[r2SCAN] tetragonal dimolybdenum nitride(100): surface energy = 2.02 J/m2
[HSE06 + SOC] In0.0625Al0.25Ga0.6875As0.125P0.875/GaAsP (P content 75%) interface, coherently strained to (001)-oriented GaAs: electron barrier from the first layer into the second = 0.0744 eV, hole barrier from the first layer into the second = -0.210 eV, calculated first layer's gap = 1.79 eV, calculated second layer's gap = 1.65 eV
[r²SCAN+rVV10] fcc Pt(111) on a cubic Laves phase YNi2(111) substrate, lattice match 2: work of separation = 5.44 J/m², shortest distance across = 2.61 Å, contact potential = 2.45 eV
[r²SCAN+rVV10 with HSE06 band edges] cubic TiNiSn(110)/hexagonal SrIn2P2(10-10) heterostructure: valence offset (film less substrate) = -0.446 eV, conduction offset (film less substrate) = -0.853 eV
[r²SCAN+rVV10] 1L-TiS3 on a Pt3Sn(111) electrode (remark: the sheet didn't stay whole): unrelaxed work of separation = 1.51 J/m², spacing = 2.47 Å, work function of the contact = 5.20 eV, change of vacuum level on adding the sheet = -0.285 eV
[r²SCAN+rVV10] Fm-3m Al(100) on Pnma Nd2S3(100) (remark: this method failed a lab check: work of separation): work of separation = 0.656 J/m²
[r²SCAN+rVV10] rock-salt NiO(100) on a cubic CdS(100) substrate: work of separation = 0.889 J/m², shortest distance across = 2.29 Å, interface dipole = -0.0369 eV
[r²SCAN+rVV10 with HSE06 band edges] trigonal SrMg2N2(0001)/tetragonal CuGaS2(101) heterostructure: valence offset (film less substrate) = -0.0751 eV, conduction offset (film less substrate) = 0.687 eV
[r²SCAN+rVV10] beta-K2SO4-type cesium selenate: density = 4.60 g/cm³, energy above competing phases = -183 meV/atom, cohesive energy = 3.86 eV/atom; vs measured: density 4.4528 g/cm³ (293 K)
[r²SCAN+rVV10] monoclinic Nb2O5(100) on a tetragonal CdAs2(100) substrate, lattice match 2: work of separation = 0.499 J/m², shortest distance across = 2.31 Å, interface dipole = 0.659 eV
[r²SCAN+rVV10] monolayer PtSe2 stacked on monolayer MgPSe3: binding energy = 13.0 meV/Å², spacing = 3.53 Å, interface dipole = 0.113 eV
[r²SCAN+rVV10] fcc Cu(111) on a proustite Ag3AsS3(11-20) substrate: shortest distance across = 2.31 Å, interface dipole = 0.392 eV
[r²SCAN+rVV10] Cmcm Sr3Sn2O7(100) on I-4 ZnIn2Se4(100): work of separation = 0.328 J/m², shortest distance across = 2.81 Å, interface dipole = -0.970 eV
[r2SCAN] Ba4Te2I3 (P-3m1): bulk modulus = 13 GPa
[dielectric-dependent PBE0] 4H-SiC–a-Y0.6P0.4O1.9 interface (remark: a learned potential made the glass): calculated insulator gap = 7.46 eV
[HSE06 with r²SCAN's spin-orbit shift] CdBr2 on phosphorene: calculated lower sheet's gap = 1.55 eV, calculated upper sheet's gap = 4.38 eV